Task: estimate the r2SCAN result for As$_2$ErLi$_3$ [P-3m1].
Answer: average Li Bader charge 0.85 e, average Er Bader charge 1.76 e and average As Bader charge -2.16 e

Task: estimate the r2SCAN+rVV10 result for K2AgNbTe4 [Fddd].
Answer: average K Bader charge 0.83 e, average Ag Bader charge 0.04 e, average Nb Bader charge 1.30 e and average Te Bader charge -0.75 e

Q: What does r2SCAN+rVV10 give for Br$_5$NpPu [P2$_1$/m]?
A: The average Np Bader charge is 1.78 e, the average Pu Bader charge is 1.65 e and the average Br Bader charge is -0.68 e.

Task: estimate the r2SCAN+rVV10 result for BaBi2 [C2/m].
Answer: average Ba Bader charge 1.26 e and average Bi Bader charge -0.63 e